| Crystal | Space group | System | Method | Remark | net magnetic moment of the simulation cell (spin only) [μB] | Maximum spin magnetic moment on a single atom [μB] |
|---|---|---|---|---|---|---|
| F6LuY | P2/m, no. 10 | neutral vacant Y site, 32-atom supercell | PBE | - | 2.969 | 0.604 |
| cubic BaO3Ti | Pm-3m, no. 221 | Nb at the Ti position, substitution level 1/8 | PW91 | doubtful | 0.319 | 0.077 |
| Mn3O8Zn2 | P63mc, no. 186 | Ag at the Zn position (4-fold site), substitution level 1/4 | PBE+U | - | 17 | 3.149 |
| O8Sn3Zn2 | P63mc, no. 186 | neutral vacant Zn site (4-fold site), 26-atom supercell | PBEsol | - | 2 | 0.360 |
| InAl5P6 | P3m1 | neutral Al vacancy (site 1 of 5), 48-atom cell | PBE+D3(BJ) | doubtful: the moment doesn't fit the electron count, so bands are partly filled on this k-mesh | 1.444 | 0.378 |
| CsI3 | Pnma, no. 62 | Te at the I position (4-fold site), 4.17% Te-doped | LDA | - | 1 | 0.208 |
| HgSSeZn | P3m1, no. 156 | Sb at the Se position, substitution level 1/9 | MS2 | doubtful: the moment doesn't fit the electron count, so bands are partly filled on this k-mesh | 0.500 | 0.096 |
| Pb6S5Se | P-3m1, no. 164 | Cu at the Pb position (site 3 of 3), 5.56% Cu-doped | WC | doubtful | 0.042 | 0.006 |
| LaNaO6Ti2 | I-42m, no. 121 | Ca at the Na position, substitution level 1/4 | PBEsol+U | doubtful | 0.021 | 0.003 |
| GaAl2BAs4 | Pm | Si substituting for B, 1 in 4 | PBE | doubtful: the moment doesn't fit the electron count, so bands are partly filled on this k-mesh | 0.549 | 0.059 |
| Ba2O9SrTi3 | P3m1, no. 156 | Bi at the Ti position (site 3 of 3), substitution level 1/6 | PBE+U | - | 0.986 | 0.161 |
| ordered Hf0.25Ti0.75O2 | Cm, no. 8 | N at the O position (site 2 of 8), 6.25% N-doped | PBEsol | - | 1 | 0.496 |